Q: What does DFT-r2SCAN give for Cu2HgSe2S (space group Cmc2_1)?
A: The shear modulus is 14 GPa and the Young's modulus is 40.1 GPa.

Task: estimate the DFT-r2SCAN result for FeBi2 (space group I4/mcm).
Answer: volume 24 Å³ per atom